Simulation summary

Task: estimate the r²SCAN result for a neutral Au vacancy in Sc2AuGa3 (P3m1) (36-atom cell, from the pure elements).
Answer: defect formation enthalpy ΔH$_{f}$ 2.53 eV

Q: What does r²SCAN+rVV10 give for the neutral point defect $\mathrm{Va_{Na}}$ (site 1 of 2) in MnPbNa$_{2}$Cl$_{6}$ (No. 146) (pure-element reservoirs, 30-atom supercell)?
A: The defect formation enthalpy ΔH$_{f}$ is 3.95 eV.

Task: estimate the PET-MAD-S 1.6 (machine-learned potential) result for a neutral Cu-on-Nb antisite in NbCu2 (P63/mmc) (36-atom cell, Cu-rich).
Answer: defect formation enthalpy ΔH$_{f}$ 0.24 eV

Q: What does GGA-PBEsol give for the neutral point defect $\mathrm{Va_{Ge}}$ (site 2 of 2) in AuSr$_{2}$Ge$_{3}$ (No. 69) (pure-element reservoirs, 24-atom supercell)?
A: The defect formation enthalpy ΔH$_{f}$ is 1.55 eV.

Q: What does PET-OMat-S (machine-learned potential) give for the neutral point defect $\mathrm{Va_{Al}}$ (site 5 of 5) in Al$_{5}$GaAs$_{5}$Sb (No. 6) (pure-element reservoirs, 48-atom supercell)?
A: The defect formation enthalpy ΔH$_{f}$ is 3.10 eV.

Q: What does r²SCAN give for a neutral Mn-on-Mg antisite (next to 12 Mg) in Mg14YMn (P-6m2) (32-atom cell, from the pure elements) (remark: doubtful: it includes the strain energy of another functional's geometry)?
A: The defect formation enthalpy ΔH$_{f}$ is 0.36 eV.

Q: What does r²SCAN+D4 give for the neutral point defect $\mathrm{Ga_{As}}$ in chalcopyrite Ga$_{0.5}$Al$_{0.5}$As (No. 122) (pure-element reservoirs, 40-atom supercell) (remark: doubtful: it includes the strain energy of another functional's geometry)?
A: The defect formation enthalpy ΔH$_{f}$ is 3.02 eV.

Task: estimate the AM05 result for the neutral point defect $\mathrm{I_{Pb}}$ (8-fold site) in Pb$_{4}$F$_{7}$I (No. 63) (pure-element reservoirs, 24-atom supercell) (remark: doubtful: it includes the strain energy of another functional's geometry).
Answer: defect formation enthalpy ΔH$_{f}$ 5.82 eV

Q: What does MACE-MPA-0 (machine-learned potential) give for the neutral point defect $\mathrm{Cu_{Ag}}$ in InCu$_{4}$Ag (No. 216) (pure-element reservoirs, 24-atom supercell)?
A: The defect formation enthalpy ΔH$_{f}$ is 0.29 eV.

Task: estimate the SevenNet-l3i5 (machine-learned potential) result for the neutral point defect $\mathrm{F_{i}}$ in HgNaRbF$_{6}$ (No. 149) (pure-element reservoirs, 27-atom supercell).
Answer: defect formation enthalpy ΔH$_{f}$ 0.27 eV

Q: What does GGA-PBEsol give for a neutral Al vacancy (site 1 of 2) in Ga2Al4P3Sb3 (P-4m2) (24-atom cell, from the pure elements)?
A: The defect formation enthalpy ΔH$_{f}$ is 2.73 eV.

Task: estimate the HSE result for a neutral O vacancy (4-fold site) in Ba2YZrO6 (C2/m) (30-atom cell, from the pure elements) (remark: doubtful: it includes the strain energy of another functional's geometry).
Answer: defect formation enthalpy ΔH$_{f}$ -1.88 eV

Q: What does r²SCAN give for the neutral point defect $\mathrm{As_{Ga}}$ (site 3 of 4) in ordered GaP$_{0.875}$As$_{0.125}$ (No. 146) (pure-element reservoirs, 32-atom supercell)?
A: The defect formation enthalpy ΔH$_{f}$ is 1.63 eV.

Q: What does GGA-PBEsol give for a neutral C interstitial in Ba2Pd6SiP (R-3m) (30-atom cell, from the pure elements)?
A: The defect formation enthalpy ΔH$_{f}$ is 2.11 eV.

Task: estimate the GGA-PBEsol result for the neutral point defect $\mathrm{Va_{P}}$ (4-fold site) in Cd$_{4}$CsP$_{3}$ (No. 123) (pure-element reservoirs, 32-atom supercell) (remark: doubtful).
Answer: defect formation enthalpy ΔH$_{f}$ 1.29 eV

Task: estimate the GAM result for the neutral point defect $\mathrm{Va_{Sc}}$ (14-fold site) in AgPd$_{4}$Sc$_{3}$ (No. 166) (pure-element reservoirs, 32-atom supercell) (remark: doubtful: it includes the strain energy of another functional's geometry).
Answer: defect formation enthalpy ΔH$_{f}$ 2.21 eV

Task: estimate the r²SCAN+SOC result for the neutral point defect $\mathrm{Va_{Ba}}$ (4-fold site) in TaBa$_{5}$N$_{4}$F$_{2}$ (No. 38) (pure-element reservoirs, 36-atom supercell) (remark: doubtful: it includes the strain energy of another functional's geometry).
Answer: defect formation enthalpy ΔH$_{f}$ 0.85 eV

Q: What does r²SCAN give for a neutral Li interstitial in Zn4S2SeTe (I-4) (32-atom cell, from the pure elements)?
A: The defect formation enthalpy ΔH$_{f}$ is 0.99 eV.

Q: What does HSE give for the neutral point defect $\mathrm{Va_{Cd}}$ (site 1 of 2) in ordered Cd$_{0.5}$Zn$_{0.5}$S (No. 25) (pure-element reservoirs, 24-atom supercell) (remark: doubtful: it includes the strain energy of another functional's geometry)?
A: The defect formation enthalpy ΔH$_{f}$ is 4.88 eV.

Task: estimate the HSE result for a neutral Cs interstitial in Cs2KMoF6 (Fm-3m) (30-atom cell, from the pure elements) (remark: doubtful: it includes the strain energy of another functional's geometry).
Answer: defect formation enthalpy ΔH$_{f}$ 5.32 eV

Task: estimate the PET-OMAD-S (machine-learned potential) result for the neutral point defect $\mathrm{Va_{As}}$ (next to 3 Ga and 1 In) in Ga$_{3}$In$_{2}$As$_{3}$Sb$_{2}$ (No. 8) (pure-element reservoirs, 30-atom supercell).
Answer: defect formation enthalpy ΔH$_{f}$ 2.49 eV

Task: estimate the DFT-LDA result for the neutral point defect $\mathrm{Va_{O}}$ (next to 1 Zn) in SnZn$_{3}$CdO$_{6}$ (No. 160) (pure-element reservoirs, 33-atom supercell) (remark: doubtful: it includes the strain energy of another functional's geometry).
Answer: defect formation enthalpy ΔH$_{f}$ 3.31 eV

Task: estimate the GGA-PBEsol result for a neutral Co-on-Zn antisite (site 2 of 4) in MgCoZn12 (C2/m) (28-atom cell, from the pure elements).
Answer: defect formation enthalpy ΔH$_{f}$ -0.23 eV

Task: estimate the r²SCAN result for the neutral point defect $\mathrm{Va_{Se}}$ (site 1 of 2) in Sn$_{3}$TiS$_{4}$Se$_{4}$ (No. 5) (pure-element reservoirs, 24-atom supercell).
Answer: defect formation enthalpy ΔH$_{f}$ 1.14 eV